Simulation summary

Task: estimate the ωB97M-V//ωB97X-D3(BJ) result for dissociative electron capture by gaseous WClBr₂ to give WBr₂⁻ and atomic chlorine (remark: not checked against measurements; a ground state's spin is unsure).
Answer: 0 K thermochemical threshold energy 2.43 eV

Task: estimate the r²SCAN-D4//ωB97X-D3(BJ) result for the post-reaction complex in the gas-phase reaction of CH₃CH₂OH with Si(OCH₃)(OSiH₃)₃ to give CH₃OH and Si(OSiH₃)₃(OCH₂CH₃) (singlet; second reactant: a molecular model of a methoxy group; surface modeled: silica) (remark: not checked against measurements).
Answer: enthalpy relative to the separated reactants at 298 K -32.0 kJ/mol

Q: What does r²SCAN-D4/SMD//B3LYP-D4 with no outer waters give for the addition of one C₆H₄N₃⁻ ligand to [Ag(H₂O)₅]⁺ in water to form neutral [Ag(C₆H₄N₃)(H₂O)] with loss of 4 H₂O (ligand, in any protonation state: benzotriazole) (remark: the same calculation in ωB97M-V/SMD missed its lab check; the method's mean absolute error on like measurements is 8.8 log units; a structure keeps a stray imaginary mode)?
A: The log₁₀ K_bind (25 °C) is 11.2.

Q: What does ωB97M-V//r²SCAN+rVV10 give for SiF₄ adsorbed on an amorphous Al₂O₃ surface carrying 7.2 F per nm² (coverage 0.90 per nm², reacted: split into SiF3 (on Al, F and O) and F (on Al), 1 Si-F bond opened) (remark: not checked against measurements; one small patch, and a learned potential made the glass; the surface is metastable, as it has a lower form; other products may be lower)?
A: The reaction energy for chemisorption from the gas, with reaction at the surface (negative = exothermic) is -1.45 eV.

Task: estimate the HSE06 on r²SCAN geometries result for an O atom (bonded to 2 Ga and 1 Zn; 3.53 Å from the defect) at an O vacancy holding two H (charge +2; as one H on metal and a hydroxyl; the missing O was bonded to 1 In and 2 Ga; nearest metals Ga at 1.9 Å, Ga at 2.1 Å, In at 2.3 Å, Zn at 2.9 Å and Zn at 3.1 Å) in amorphous InGaZnO₄ (remark: such values missed their lab check; a learned potential made the glass; includes a lasting rearrangement of the glass).
Answer: ¹⁷O quadrupole coupling C_Q (eQV_zz/h) 4.54 MHz

Task: estimate the harmonic transition-state theory on rev-vdW-DF2 result for the reaction AlBrI(a) → AlBr(a) + I(a) on Al-terminated γ-TiAl(110) (remark: this method missed its lab check on barriers).
Answer: log10 of the forward rate coefficient in s⁻¹ at 200 °C 10.1, log10 of the forward rate coefficient in s⁻¹ at 300 °C 10.5, log10 of the forward rate coefficient in s⁻¹ at 400 °C 10.8 and log10 of the backward rate constant in site⁻¹ s⁻¹ at 300 °C and unit coverages 11.8

Task: estimate the RPBE//rev-vdW-DF2 result for the surface reaction MoO₂Cl₂(ads) + SiI₃(ads) → MoO₂Cl(ads) + SiClI₃(ads) on Si-terminated tetragonal MoSi₂(112) (remark: this method puts whole depositions too far uphill; the surface itself rearranges; an adsorbate has partly split).
Answer: ΔrE for separately adsorbed species -0.78 eV

Q: What does ωB97M-V//ωB97X-D3(BJ) give for gaseous Al(CH2tBu)Cl2 (name: dichloro(neopentyl)aluminium)?
A: The weight of C-centered 2p orbitals in the vertical-ionization hole orbital is 64 %, the weight of Cl-centered 3p orbitals in the vertical-ionization hole orbital is 19 %, the weight of H-centered 1s orbitals in the vertical-ionization hole orbital is 6 %, the weight of Al-centered 3s orbitals in the vertical-ionization hole orbital is 4 % and the rms radius of the orbital vacated by ionization without geometry relaxation is 2.1 Å.

Task: estimate the DFT-r2SCAN result for F at the Ir(111)/α-Al₂O₃(0001) coincidence interface with Al-terminated α-Al₂O₃ (lowest-energy interstitial site, 1 solute per 0.77 nm², 3:1 surface-cell coincidence, twist 30°, Al₂O₃ strain -1.1% and -1.1%) (remark: not checked against measurements; an idealized interface, with no sites tried inside the Al2O3; the cell's two interfaces act on each other across the thin layer).
Answer: segregation energy relative to a substitutional site in bulk Ir (negative = favorable segregation) -1.43 eV

Task: estimate the r²SCAN+rVV10 result for the reaction SiH2Cl* + H* → SiH2* + HCl(g) (elimination from an adsorbed fragment; the group's Cl leaves with the other site's H, and its Si atom bonds to that site) at an atom of a step's edge and a top atom bonded to it (C-SiH2Cl and Si-H) on otherwise hydrogen-terminated 4H-SiC(0001) surface with steps one bilayer high (surface supercell of 2.62 nm²) (remark: not checked against measurements).
Answer: activation energy from the start of the reaction path 2.84 eV and reverse barrier from the adsorbed products 0.33 eV

Q: What does r²SCAN-D4//ωB97X-D3(BJ) give for dissociative electron attachment to gas-phase Ge(GeH₃)Cl₃ producing GeCl₃⁻ and GeH₃ (remark: not checked against measurements)?
A: The 0 K thermochemical threshold energy is -1.01 eV.

Q: What does rev-vdW-DF2 give for COH* on ScSi(010) (Sc/Si termination, cell with c < a < b) (remark: the program warned about an electronic state; some starts fell apart, so it may be short-lived)?
A: The d_min(C–Si), adsorbate C to surface Si is 1.84 Å, the d_min(C–Sc), adsorbate C to surface Sc is 2.39 Å, the d_min(O–Sc), adsorbate O to surface Sc is 2.38 Å, the C-O bond length of the adsorbed species is 1.66 Å and the O-H bond length of the adsorbed species is 0.97 Å.

Q: What does DFT-r2SCAN give for Ge (Fd-3m) with Al on 1.56% of the Ge sites (6.8×10²⁰ cm⁻³) (periodic array of neutral dopants, at the undoped r2SCAN lattice, no spin-orbit coupling, conduction band edge taken at L) (remark: the same calculation in HSE06 missed its lab check)?
A: The optical gap widening in a charged cell of the undoped host with as many holes and a uniform negative background is 0.644 eV, the optical mass of the pristine host at the same hole density with compensating jellium is 0.288 m_0 and the unscreened plasma energy of the undoped host at the same hole concentration with a jellium background is 1.81 eV.

Task: estimate the r²SCAN+rVV10 result for monoclinic (P21/c) Hf0.5Zr0.5O2 with Lu on 6.25% of the cation sites and Ta on 6.25% of the cation sites (stress-free, one quasi-random Hf14Zr14Lu2Ta2O64 cell) (remark: not checked against measurements).
Answer: ⟨ε∞⟩ 4.76

Q: What does RPBE ΔSCF on r²SCAN+rVV10 geometries give for a C atom (in CH3Al; bonded to 3 H and Al) of reacted AlHMe2 (split into CH3Al (on Co and Si), H (on Co and Si) and CH3 (on Si)) on CoSi₂(111) without adsorbates, its outer trilayer consisting of one Co plane between two Si planes (θ = 0.91 nm⁻²) (remark: not checked against measurements; other products may be lower)?
A: The core-level C 1s binding-energy shift (relative to C bonded to 3 H and Al in gaseous AlHMe2, after adding the adsorbate-free surface's work function) is -1.41 eV.

Q: What does RPBE//rev-vdW-DF2 give for the surface reaction NH₂(ads) + O(ads) → NH(ads) + OH(ads) on the Si-terminated (011) surface of MnP-type RhSi (lattice parameters b < a < c) (remark: not checked against measurements)?
A: The ΔrE for separately adsorbed species is 0.22 eV.